GGA-PBEsol predicts that ordered Mg0.75Zn0.25Te [I-42m] has a softest optical mode frequency at q = 0 (negative if unstable) of 50.40 cm-1, a direction-averaged optical dielectric constant of 6.310, a n_∞ (orientational average) of 2.512 and a Δn (n_e − n_o) of 0.001.